Simulation summary

HISS run on SnInCu₆ [P-6m2] finished: volume = 14.2 Å³/atom
PBEsol+DMFT run on AlFe₂Hf [Fm-3m] finished: largest lasting moment of a d shell in the paramagnet = 0.440 μB, largest instantaneous moment of a d shell = 1.715 μB, mass enhancement of the quasiparticles = 1.538
PBEsol+U run on VGaF3 [Pm-3m], +1% biaxial strain in the (001) plane finished: net moment = 0.00 μB/atom
DFT (LDA) run on AlMn [P4/mmm], magnetic ordering: UUD finished: density of states within about 0.4 eV of the Fermi level = 0.893 states/eV per atom, spin polarisation near the Fermi level = -1.05 %, largest spin moment on one atom = 2.131 μB, energy relative to the parallel start = 108.7 meV per Mn atom; vs experiment: AlMn (τ, P4/mmm): ordered moment = 1.94 μB (for Mn)